Relaxed structures from a DFT study of Si on C's site near the interface of nitrided SiO2 on the polar faces of 4H-SiC

They can include metastable forms and reference structures, such as a clean host or a free molecule. Learned potentials proposed many of the starting structures, and made any amorphous part.

A periodic cell (C82H3N13O62Si123, charge +2), relaxed in r2SCAN:
283
Lattice="11.0972 0 0 -0.4268 11.089 0 -0.4669 -0.38 26.8402" pbc="T T T"
Si 5.07 7.882 0.258
Si 5.939 4.756 0.436
C 8.011 0.709 0.547
C 3.264 7.281 0.558
C 2.062 2.073 0.694
C 0.208 7.962 0.683
N 5.424 9.537 0.738
C 10.154 2.958 0.807
N 4.262 4.302 0.834
N 5.047 1.389 0.9
N 7.144 3.608 0.949
C 1.254 5.071 0.874
C 6.295 6.635 0.871
N 8.408 8.811 0.866
N 2.484 10.259 0.921
N 10.574 10.985 0.901
N 9.257 5.844 1.006
Si 7.132 10.025 1.236
Si 9.756 1.149 1.314
Si 3.806 2.607 1.325
Si 8.084 7.121 1.29
Si 2.046 8.562 1.314
Si 10.088 9.313 1.304
Si 4.157 10.768 1.327
Si 1.608 0.341 1.353
Si 6.714 1.912 1.357
Si 0.795 3.34 1.426
Si 8.801 4.144 1.443
Si 3.014 5.517 1.392
Si -0.126 6.265 1.467
Si 6.033 6.44 2.657
C 1.613 0.378 3.239
C 9.717 1.14 3.216
C 6.759 1.88 3.234
C 3.749 2.624 3.225
C 7.82 7.054 3.238
C 2.135 8.48 3.215
C 10.149 9.232 3.208
C 7.154 10.079 3.159
C 4.193 10.792 3.211
C 0.767 3.326 3.292
C 8.873 4.094 3.308
C 2.883 5.531 3.274
C -0.122 6.306 3.316
C 5.929 4.79 3.449
Si 6.313 0.197 3.875
Si 3.319 0.896 3.875
Si 0.327 1.601 3.894
Si 8.448 2.353 3.909
Si 5.469 3.077 3.89
Si 2.46 3.807 3.917
Si 10.588 4.561 3.939
Si 1.626 6.799 3.914
Si 9.673 7.553 3.919
Si 3.891 9.098 3.933
Si 0.793 9.733 3.878
Si 8.867 10.504 3.853
Si 6.503 8.512 3.962
Si 7.624 5.239 4.054
Si 4.509 5.854 4.085
C 6.3 0.155 5.777
C 3.318 0.888 5.771
C 0.323 1.61 5.78
C 8.438 2.364 5.795
C 5.455 3.1 5.789
C 2.469 3.842 5.799
C 10.574 4.575 5.81
C 1.606 6.8 5.799
C 9.686 7.545 5.785
C 6.699 8.299 5.817
C 3.732 9.033 5.814
C 0.751 9.739 5.766
C 8.849 10.489 5.753
C 7.599 5.332 5.879
C 4.573 6.076 5.893
Si 1.608 0.378 6.404
Si 9.713 1.118 6.412
Si 6.73 1.874 6.437
Si 3.751 2.609 6.426
Si 0.758 3.336 6.427
Si -0.114 6.311 6.423
Si 2.024 8.525 6.441
Si 10.134 9.271 6.417
Si 7.148 10.026 6.441
Si 4.166 10.759 6.44
Si 8.874 4.082 6.459
Si 5.873 4.816 6.472
Si 2.861 5.563 6.474
Si 7.995 7.068 6.459
Si 4.996 7.808 6.481
C 1.604 0.374 8.28
C 9.708 1.113 8.284
C 6.726 1.874 8.319
C 3.75 2.614 8.298
C 0.752 3.344 8.299
C 8.851 4.094 8.312
C 5.864 4.827 8.341
C 2.881 5.569 8.329
C -0.122 6.321 8.293
C 7.994 7.061 8.334
C 5.004 7.79 8.347
C 2.021 8.521 8.33
C 10.135 9.27 8.305
C 7.143 10.011 8.319
C 4.159 10.745 8.324
Si -0.098 -0.096 8.949
Si 2.051 2.088 8.906
Si 10.114 2.842 8.897
Si 1.167 5.102 8.92
Si 8.005 0.644 8.961
Si 5.015 1.382 8.963
Si 7.151 3.6 8.97
Si 4.155 4.333 8.978
Si 9.283 5.817 8.961
Si 6.286 6.558 8.979
Si 3.296 7.29 8.99
Si 0.305 8.033 8.969
Si 8.429 8.788 8.964
Si 5.436 9.512 8.977
Si 2.447 10.248 8.972
C 10.101 2.844 10.739
C -0.095 -0.086 10.85
C 8.003 0.646 10.85
C 2.057 2.08 10.762
C 1.17 5.117 10.772
C 8.428 8.793 10.85
C 5.007 1.38 10.85
C 7.152 3.608 10.853
C 4.157 4.34 10.874
C 9.283 5.814 10.853
C 6.287 6.556 10.862
C 3.289 7.282 10.884
C 0.29 8.03 10.872
C 5.428 9.498 10.866
C 2.437 10.242 10.876
Si 0.745 3.344 11.181
Si 1.601 0.406 11.523
Si 9.724 1.154 11.465
Si 6.713 1.884 11.469
Si 3.716 2.612 11.486
Si 8.88 4.075 11.469
Si 5.876 4.832 11.505
Si 2.852 5.551 11.514
Si -0.112 6.29 11.516
Si 8.002 7.061 11.463
Si 4.997 7.765 11.52
Si 1.995 8.51 11.509
Si 10.131 9.294 11.5
Si 7.134 10.013 11.482
Si 4.153 10.74 11.484
C 0.744 3.341 12.903
C 6.696 1.895 13.332
C 8.007 7.072 13.322
C 9.737 1.183 13.36
C 3.698 2.623 13.388
C 8.911 4.065 13.385
C 5.91 4.843 13.411
C 2.832 5.516 13.442
C 4.977 7.736 13.434
C 1.977 8.501 13.388
C 10.122 9.327 13.405
C 7.122 10.021 13.364
C 4.148 10.725 13.368
C 1.601 0.428 13.506
C -0.121 6.268 13.463
Si 0.369 1.851 13.927
Si 2.224 3.749 13.917
Si -0.364 4.397 13.932
Si 7.665 5.345 13.948
Si 3.693 8.997 13.949
Si 6.266 0.17 13.968
Si 3.341 0.898 14.02
Si 8.416 2.371 13.956
Si 5.432 3.138 14.011
Si 9.683 7.6 13.982
Si 6.707 8.276 13.997
Si 8.814 10.567 13.976
Si 4.557 5.976 14.072
Si 1.575 6.748 14.096
Si 0.728 9.758 14.092
C 0.749 3.314 15.224
H 6.715 8.27 15.477
O 3.64 0.974 15.642
O 8.396 2.204 15.594
O 7.929 5.48 15.563
O 3.496 8.956 15.571
O 8.562 10.754 15.611
N 6.31 0.416 15.709
O 4.541 5.688 15.709
N 9.497 7.805 15.691
N 5.38 3.111 15.769
N 0.745 9.444 15.84
N 1.635 6.812 15.871
Si 7.928 0.768 16.225
Si 5.06 1.466 16.301
H 0.735 3.288 16.313
Si 2.143 8.451 16.313
Si 8.966 6.35 16.452
Si 5.002 4.504 16.744
O 10.339 5.466 16.693
Si -0.619 8.802 16.718
Si 0.598 6.268 17.164
O 6.097 5.199 17.728
O 0.027 7.696 17.735
O 7.905 0.89 17.807
O 3.904 3.929 17.835
O 8.202 6.796 17.778
O 2.613 8.422 17.838
O 4.888 1.499 17.912
O 9.778 9.72 17.852
Si 6.838 6.384 18.529
O 1.126 5.667 18.598
Si 3.988 2.581 18.741
O 5.928 7.714 18.712
O 0.254 0.691 18.899
O 2.504 2.011 19.007
Si 9.997 10.49 19.249
Si 7.606 0.398 19.306
Si 2.461 8.873 19.364
O 2.055 10.437 19.357
O 5.997 10.371 19.365
Si 1.716 0.755 19.598
O 8.978 -0.255 19.814
Si 5.512 8.865 19.772
O 7.368 5.85 19.957
Si 0.613 6.433 19.967
O 3.924 8.797 20.048
O 10.07 6.262 20.083
O 1.397 7.87 20.083
O 7.396 1.735 20.194
O 4.681 2.769 20.182
O -0.394 9.813 20.59
Si 8.752 5.55 20.729
O 8.856 3.926 20.874
O 1.457 0.84 21.216
O 6.228 8.483 21.178
O 1.09 5.705 21.34
Si 7.884 2.729 21.382
Si 5.092 2.526 21.709
Si 0.213 10.662 21.848
O 6.482 3.333 21.994
O 5.41 0.993 22.164
O 8.535 6.135 22.223
O 7.557 10.533 22.17
O 8.679 1.901 22.538
Si 6.651 9.258 22.51
O 3.822 2.953 22.617
O 10.535 0.057 22.796
O 1.249 9.866 22.831
Si 1.161 5.755 22.926
Si 8.987 0.383 23.011
O 5.354 9.758 23.35
O 1.534 4.244 23.355
O 2.337 6.821 23.399
O 7.5 8.27 23.441
O 6.198 6.019 23.523
Si 7.696 6.684 23.451
Si 5.293 0.196 23.564
O -0.157 6.211 23.746
Si 2.929 3.579 23.78
O 3.74 0.155 23.943
Si 2.04 10.304 24.174
O 3.808 4.862 24.257
O 8.644 0.041 24.581
Si 5.167 5.572 24.633
O 6.144 0.876 24.791
O 8.494 6.396 24.821
Si 2.816 7.39 24.801
O 2.606 8.961 24.914
O 2.564 2.545 24.969
Si 10.047 6.053 25.092
O 1.525 0.079 25.162
O -0.085 2.104 25.212
O 4.509 7.098 25.298
O 8.261 2.394 25.369
Si 7.611 0.883 25.508
O 10.022 4.468 25.47
Si 1.407 1.623 25.657
O 5.824 4.586 25.697
Si 9.737 2.91 25.819
O 2.198 6.604 26.072
O -0.429 7.191 26.115
H 0.805 4.69 26.624

A periodic cell (C82H3N13O62Si123, charge +1, net moment 1 μB), relaxed in r2SCAN:
283
Lattice="11.0972 0 0 -0.4268 11.089 0 -0.4669 -0.38 26.8402" pbc="T T T"
Si 4.997 7.957 0.314
C 3.195 7.317 0.547
C 7.986 0.75 0.559
C 2.03 2.093 0.705
Si 5.877 4.916 0.704
C 0.156 7.981 0.683
N 5.398 9.644 0.685
C 10.121 2.981 0.813
N 5.015 1.432 0.903
N 4.214 4.339 0.908
C 1.206 5.092 0.873
N 8.362 8.821 0.902
N 2.446 10.283 0.917
N 10.54 11.002 0.906
N 7.082 3.671 1.05
N 9.182 5.866 1.02
C 6.114 6.805 1.206
Si 7.114 10.051 1.246
Si 9.733 1.174 1.325
Si 3.775 2.633 1.349
Si 1.964 8.585 1.298
Si 10.039 9.324 1.325
Si 4.13 10.809 1.311
Si 1.573 0.358 1.363
Si 6.679 1.947 1.383
Si 0.763 3.361 1.435
Si 2.957 5.546 1.417
Si 8.77 4.177 1.475
Si -0.186 6.278 1.473
Si 8.002 7.147 1.486
Si 5.201 7.582 2.833
C 1.595 0.389 3.246
C 9.712 1.159 3.224
C 3.73 2.607 3.242
C 1.96 8.505 3.193
C 10.135 9.26 3.227
C 7.182 10.072 3.181
C 4.168 10.771 3.198
C 6.744 1.829 3.252
C 0.755 3.327 3.297
C 8.864 4.094 3.327
C 2.873 5.514 3.288
C -0.079 6.285 3.32
C 8.107 7.055 3.344
C 5.925 4.725 3.545
Si 3.658 9.07 3.773
Si 6.308 0.13 3.883
Si 3.303 0.887 3.873
Si 0.318 1.613 3.896
Si 8.433 2.36 3.912
Si 5.459 3.014 3.913
Si 2.447 3.807 3.918
Si 10.578 4.562 3.941
Si 1.621 6.777 3.904
Si 9.774 7.541 3.943
Si 0.725 9.755 3.874
Si 8.874 10.527 3.857
Si 7.616 5.33 3.976
Si 4.562 5.845 4.008
Si 6.931 8.357 3.961
C 3.752 8.989 5.708
C 6.308 0.128 5.782
C 3.32 0.867 5.77
C 0.327 1.606 5.785
C 8.438 2.352 5.801
C 5.457 3.068 5.813
C 2.471 3.825 5.802
C 10.58 4.569 5.817
C 1.621 6.782 5.795
C 9.738 7.54 5.821
C 6.756 8.289 5.827
C 0.759 9.736 5.769
C 8.865 10.485 5.764
C 7.597 5.329 5.853
C 4.597 6.034 5.861
Si 1.611 0.369 6.401
Si 9.718 1.113 6.412
Si 6.737 1.847 6.436
Si 3.75 2.589 6.424
Si 0.761 3.331 6.425
Si 8.868 4.081 6.436
Si 2.889 5.548 6.449
Si -0.091 6.301 6.432
Si 5.029 7.777 6.404
Si 2.042 8.506 6.406
Si 10.153 9.263 6.428
Si 7.166 10.009 6.442
Si 4.173 10.72 6.396
Si 5.888 4.802 6.454
Si 8.032 7.049 6.462
C 1.612 0.364 8.281
C 9.717 1.104 8.288
C 6.734 1.857 8.321
C 3.756 2.597 8.299
C 0.761 3.334 8.302
C 8.857 4.085 8.302
C 5.877 4.812 8.333
C 2.897 5.555 8.316
C -0.102 6.305 8.303
C 8.015 7.044 8.341
C 5.019 7.777 8.302
C 2.038 8.51 8.309
C 10.149 9.264 8.317
C 7.157 10 8.323
C 4.165 10.718 8.297
Si -0.088 -0.104 8.948
Si 5.022 1.36 8.945
Si 2.058 2.076 8.902
Si 10.121 2.835 8.89
Si 1.186 5.09 8.915
Si 8.015 0.63 8.958
Si 7.16 3.587 8.959
Si 4.169 4.321 8.964
Si 9.298 5.802 8.958
Si 6.298 6.545 8.956
Si 3.315 7.278 8.961
Si 0.322 8.022 8.959
Si 8.442 8.775 8.961
Si 5.446 9.492 8.952
Si 2.457 10.232 8.955
C 10.108 2.835 10.736
C 5.014 1.363 10.84
C 2.065 2.068 10.761
C 7.162 3.595 10.849
C 1.184 5.104 10.771
C 6.295 6.546 10.849
C 8.439 8.781 10.85
C -0.086 -0.095 10.852
C 8.012 0.634 10.85
C 4.167 4.326 10.868
C 9.294 5.8 10.854
C 3.301 7.271 10.868
C 0.303 8.019 10.868
C 5.436 9.484 10.852
C 2.446 10.228 10.867
Si 0.753 3.333 11.175
Si 1.611 0.394 11.514
Si 9.732 1.144 11.46
Si 6.721 1.871 11.459
Si 3.725 2.598 11.475
Si 8.888 4.064 11.463
Si 5.885 4.822 11.492
Si 2.865 5.54 11.502
Si -0.1 6.278 11.508
Si 8.01 7.049 11.453
Si 5.006 7.753 11.504
Si 2.007 8.496 11.498
Si 10.142 9.282 11.492
Si 7.141 9.999 11.472
Si 4.161 10.724 11.472
C 0.751 3.329 12.898
C 6.701 1.884 13.327
C 8.013 7.06 13.316
C 9.744 1.173 13.358
C 3.706 2.611 13.382
C 8.918 4.054 13.383
C 5.918 4.833 13.404
C 2.84 5.506 13.437
C 4.984 7.725 13.425
C 1.985 8.488 13.383
C 10.13 9.315 13.402
C 7.128 10.009 13.359
C 4.154 10.711 13.362
C 1.609 0.417 13.503
C -0.113 6.256 13.46
Si 0.377 1.84 13.922
Si 8.423 2.361 13.949
Si 2.233 3.738 13.908
Si -0.356 4.385 13.925
Si 7.672 5.334 13.941
Si 3.7 8.984 13.943
Si 6.272 0.159 13.961
Si 3.349 0.887 14.014
Si 5.438 3.128 14.002
Si 9.69 7.588 13.974
Si 6.713 8.264 13.988
Si 8.82 10.556 13.969
Si 4.564 5.966 14.062
Si 1.582 6.735 14.093
Si 0.735 9.746 14.084
C 0.758 3.305 15.219
H 6.72 8.256 15.469
O 3.646 0.964 15.638
O 8.4 2.195 15.589
O 7.933 5.47 15.56
O 3.501 8.94 15.568
O 8.565 10.743 15.606
N 6.313 0.408 15.706
O 4.547 5.681 15.701
N 9.502 7.795 15.686
N 5.385 3.104 15.765
N 0.749 9.434 15.835
N 1.635 6.8 15.874
Si 7.931 0.759 16.216
Si 5.064 1.46 16.298
H 0.745 3.28 16.309
Si 2.145 8.44 16.307
Si 8.967 6.344 16.447
Si 5.004 4.497 16.736
O 10.337 5.46 16.704
Si -0.617 8.794 16.712
Si 0.597 6.264 17.172
O 6.096 5.195 17.723
O 0.025 7.693 17.735
O 7.907 0.885 17.799
O 3.904 3.925 17.829
O 8.197 6.798 17.768
O 2.607 8.419 17.837
O 9.775 9.712 17.845
O 4.89 1.5 17.911
Si 6.834 6.384 18.521
O 1.116 5.665 18.613
Si 3.982 2.579 18.737
O 5.919 7.711 18.707
O 0.239 0.689 18.884
O 2.494 2.004 18.983
Si 9.986 10.486 19.242
Si 7.597 0.395 19.297
O 5.986 10.37 19.349
Si 2.448 8.872 19.362
O 2.04 10.435 19.352
Si 1.701 0.755 19.585
O 8.965 -0.266 19.807
Si 5.503 8.866 19.764
O 7.365 5.849 19.946
Si 0.609 6.429 19.988
O 3.914 8.801 20.039
O 10.064 6.265 20.107
O 1.388 7.87 20.085
O 7.389 1.734 20.181
O 4.649 2.772 20.189
O -0.403 9.82 20.585
Si 8.738 5.549 20.739
O 8.853 3.923 20.862
O 1.435 0.854 21.2
O 6.215 8.491 21.169
Si 7.875 2.73 21.371
O 1.094 5.708 21.36
Si 5.078 2.553 21.719
Si 0.194 10.679 21.844
O 6.478 3.352 21.967
O 5.393 1.02 22.17
O 8.485 6.121 22.228
O 7.549 10.524 22.18
O 8.655 1.901 22.532
Si 6.623 9.258 22.512
O 3.838 3.011 22.646
O 10.514 0.072 22.787
O 1.233 9.888 22.822
Si 8.965 0.388 23.022
Si 1.184 5.771 22.95
O 5.322 9.776 23.33
O 1.578 4.273 23.395
O 2.384 6.816 23.399
O 7.44 8.25 23.444
Si 7.657 6.665 23.472
Si 5.27 0.213 23.568
O 6.179 5.972 23.604
Si 2.959 3.595 23.846
O -0.14 6.229 23.759
O 3.715 0.177 23.936
Si 2.013 10.329 24.175
O 3.865 4.806 24.427
O 8.623 0.063 24.591
O 6.127 0.886 24.789
Si 5.169 5.629 24.779
O 8.494 6.41 24.812
Si 2.807 7.417 24.811
O 2.571 8.985 24.902
O 2.551 2.53 24.985
Si 10.039 6.07 25.099
O 1.488 0.096 25.154
O -0.114 2.121 25.219
O 4.48 7.161 25.314
O 8.229 2.42 25.374
Si 7.588 0.904 25.527
O 10.006 4.483 25.46
Si 1.373 1.635 25.674
Si 9.709 2.933 25.835
O 5.858 4.872 25.988
O 2.141 6.632 26.053
O -0.475 7.221 26.116
H 0.773 4.702 26.623

A periodic cell (C82H3N13O62Si123, charge +2), relaxed in r2SCAN:
283
Lattice="11.0972 0 0 -0.4268 11.089 0 -0.4669 -0.38 26.8402" pbc="T T T"
Si 5.008 7.933 0.26
C 3.202 7.307 0.538
C 7.984 0.742 0.556
C 2.03 2.087 0.701
Si 5.88 4.9 0.671
C 0.16 7.974 0.677
N 5.396 9.603 0.718
C 10.119 2.977 0.81
N 5.014 1.413 0.908
N 4.22 4.33 0.908
C 1.207 5.084 0.868
N 8.367 8.816 0.902
N 2.448 10.274 0.92
N 10.542 10.998 0.906
N 7.079 3.667 1.049
N 9.186 5.861 1.018
C 6.124 6.787 1.182
Si 7.123 10.045 1.245
Si 9.733 1.17 1.319
Si 3.773 2.62 1.339
Si 1.97 8.576 1.287
Si 10.045 9.32 1.317
Si 4.128 10.792 1.31
Si 1.574 0.354 1.356
Si 6.68 1.938 1.377
Si 0.761 3.354 1.428
Si 2.957 5.536 1.403
Si 8.771 4.172 1.469
Si -0.183 6.272 1.466
Si 8.012 7.14 1.471
Si 5.25 7.549 2.797
C 1.599 0.384 3.243
C 9.713 1.16 3.221
C 6.74 1.841 3.249
C 3.731 2.6 3.237
C 1.978 8.489 3.191
C 10.144 9.257 3.223
C 7.189 10.08 3.179
C 4.181 10.743 3.202
C 0.75 3.324 3.293
C 8.856 4.096 3.325
C 2.861 5.507 3.282
C -0.085 6.283 3.315
C 8.103 7.057 3.336
C 5.909 4.766 3.562
Si 3.64 9.069 3.823
Si 6.313 0.136 3.891
Si 3.301 0.879 3.879
Si 0.318 1.611 3.896
Si 8.434 2.362 3.913
Si 5.449 3.022 3.906
Si 2.437 3.794 3.919
Si 10.573 4.561 3.941
Si 1.608 6.769 3.909
Si 9.775 7.543 3.943
Si 0.729 9.755 3.878
Si 8.884 10.532 3.859
Si 7.622 5.34 3.984
Si 4.512 5.833 4.03
Si 6.943 8.375 3.963
C 3.748 8.993 5.721
C 6.309 0.134 5.783
C 3.322 0.87 5.77
C 0.328 1.607 5.783
C 8.439 2.355 5.799
C 5.458 3.08 5.804
C 2.47 3.828 5.8
C 10.578 4.57 5.815
C 1.616 6.784 5.796
C 9.736 7.543 5.819
C 6.752 8.295 5.823
C 0.761 9.737 5.768
C 8.867 10.487 5.763
C 7.598 5.334 5.855
C 4.59 6.049 5.861
Si 1.611 0.371 6.407
Si 9.72 1.115 6.416
Si 6.742 1.855 6.438
Si 3.75 2.595 6.427
Si 0.758 3.332 6.429
Si 8.87 4.082 6.441
Si -0.097 6.301 6.437
Si 5.033 7.786 6.422
Si 2.034 8.504 6.421
Si 10.152 9.264 6.433
Si 7.169 10.016 6.448
Si 4.176 10.731 6.409
Si 5.893 4.809 6.458
Si 2.877 5.552 6.458
Si 8.034 7.053 6.468
C 1.612 0.367 8.282
C 9.717 1.108 8.287
C 6.733 1.863 8.318
C 3.756 2.602 8.297
C 0.76 3.337 8.301
C 8.856 4.09 8.302
C 5.874 4.819 8.331
C 2.896 5.559 8.318
C -0.105 6.309 8.304
C 8.014 7.05 8.341
C 5.018 7.783 8.307
C 2.037 8.512 8.313
C 10.148 9.267 8.317
C 7.157 10.005 8.323
C 4.165 10.723 8.301
Si 2.057 2.08 8.905
Si 10.12 2.838 8.894
Si 1.183 5.093 8.92
Si -0.089 -0.1 8.954
Si 8.016 0.635 8.962
Si 5.022 1.365 8.951
Si 7.16 3.592 8.963
Si 4.168 4.324 8.97
Si 9.297 5.805 8.964
Si 6.299 6.55 8.964
Si 3.314 7.282 8.972
Si 0.319 8.025 8.968
Si 8.443 8.78 8.968
Si 5.447 9.498 8.962
Si 2.456 10.237 8.963
C 10.107 2.839 10.737
C 8.011 0.639 10.85
C 5.013 1.367 10.841
C 2.064 2.072 10.761
C 7.16 3.601 10.848
C 1.183 5.109 10.772
C -0.087 -0.091 10.853
C 4.166 4.33 10.868
C 9.293 5.805 10.855
C 6.294 6.55 10.852
C 3.301 7.275 10.871
C 0.302 8.023 10.87
C 8.438 8.786 10.851
C 5.436 9.488 10.855
C 2.445 10.233 10.869
Si 0.752 3.337 11.178
Si 1.61 0.398 11.521
Si 9.731 1.148 11.465
Si 6.719 1.876 11.464
Si 3.724 2.603 11.481
Si 8.886 4.069 11.469
Si 5.883 4.826 11.499
Si 2.863 5.544 11.509
Si -0.102 6.282 11.515
Si 8.009 7.054 11.46
Si 5.005 7.757 11.512
Si 2.005 8.501 11.505
Si 10.14 9.287 11.499
Si 7.141 10.005 11.478
Si 4.16 10.729 11.479
C 0.75 3.334 12.9
C 6.7 1.889 13.328
C 8.012 7.064 13.318
C 9.743 1.177 13.36
C 3.705 2.615 13.383
C 8.916 4.057 13.384
C 5.917 4.837 13.406
C 2.839 5.51 13.438
C 4.984 7.729 13.428
C 1.984 8.492 13.384
C 10.129 9.319 13.404
C 7.127 10.014 13.361
C 4.154 10.716 13.364
C 1.608 0.42 13.504
C -0.114 6.26 13.462
Si 0.376 1.843 13.925
Si 2.232 3.742 13.912
Si -0.357 4.39 13.93
Si 7.671 5.339 13.946
Si 3.699 8.989 13.948
Si 6.271 0.164 13.966
Si 3.348 0.891 14.018
Si 8.421 2.365 13.954
Si 5.437 3.132 14.008
Si 9.689 7.592 13.98
Si 6.713 8.269 13.993
Si 8.819 10.56 13.974
Si 4.563 5.97 14.068
Si 1.581 6.74 14.097
Si 0.734 9.749 14.09
C 0.757 3.307 15.22
H 6.718 8.263 15.474
O 3.645 0.968 15.64
O 8.399 2.199 15.592
O 7.932 5.473 15.561
O 3.499 8.946 15.57
O 8.565 10.748 15.608
N 6.312 0.412 15.707
O 4.545 5.683 15.703
N 9.499 7.799 15.688
N 5.383 3.107 15.767
N 0.748 9.437 15.837
N 1.637 6.804 15.873
Si 7.931 0.763 16.223
Si 5.063 1.464 16.302
H 0.744 3.281 16.309
Si 2.145 8.444 16.313
Si 8.967 6.345 16.451
Si 5.002 4.5 16.741
O 10.34 5.461 16.695
Si -0.619 8.797 16.716
Si 0.598 6.264 17.169
O 6.096 5.197 17.725
O 0.026 7.693 17.734
O 7.906 0.887 17.804
O 3.901 3.926 17.83
O 8.2 6.795 17.773
O 2.609 8.418 17.839
O 9.772 9.713 17.848
O 4.889 1.502 17.914
Si 6.835 6.384 18.525
O 1.119 5.662 18.606
Si 3.981 2.58 18.741
O 5.923 7.713 18.707
O 0.242 0.687 18.889
O 2.496 2.003 18.992
Si 9.986 10.485 19.245
Si 7.598 0.396 19.303
Si 2.451 8.87 19.366
O 2.042 10.433 19.357
O 5.987 10.371 19.356
Si 1.704 0.753 19.59
O 8.967 -0.263 19.814
Si 5.504 8.865 19.766
O 7.365 5.847 19.95
Si 0.61 6.426 19.98
O 3.916 8.797 20.044
O 10.066 6.263 20.1
O 1.391 7.865 20.087
O 7.389 1.734 20.189
O 4.655 2.777 20.189
O -0.404 9.813 20.586
Si 8.742 5.549 20.735
O 8.854 3.925 20.872
O 1.437 0.846 21.207
O 6.217 8.486 21.173
Si 7.878 2.73 21.376
O 1.093 5.696 21.351
Si 5.083 2.549 21.716
Si 0.194 10.67 21.843
O 6.48 3.345 21.98
O 5.389 1.013 22.168
O 8.498 6.133 22.224
O 7.544 10.525 22.184
O 8.662 1.9 22.538
Si 6.621 9.257 22.512
O 3.839 3.002 22.646
O 10.517 0.06 22.793
O 1.232 9.877 22.825
Si 1.18 5.76 22.937
Si 8.97 0.385 23.018
O 5.32 9.77 23.335
O 1.572 4.266 23.393
O 2.382 6.808 23.39
Si 7.664 6.671 23.463
O 7.437 8.253 23.453
Si 5.267 0.208 23.563
O 6.184 5.972 23.586
Si 2.954 3.587 23.836
O -0.137 6.225 23.756
O 3.714 0.171 23.945
Si 2.011 10.322 24.172
O 3.858 4.805 24.418
O 8.627 0.063 24.592
Si 5.176 5.611 24.75
O 6.121 0.881 24.792
O 8.493 6.408 24.811
Si 2.797 7.41 24.798
O 2.569 8.976 24.909
O 2.55 2.53 24.987
Si 10.038 6.066 25.089
O 1.489 0.087 25.161
O -0.117 2.115 25.22
O 4.485 7.152 25.312
O 8.222 2.42 25.379
Si 7.586 0.902 25.515
O 10.005 4.481 25.464
Si 1.373 1.629 25.665
Si 9.706 2.93 25.826
O 5.861 4.852 25.962
O 2.148 6.618 26.048
O -0.469 7.213 26.114
H 0.77 4.694 26.619
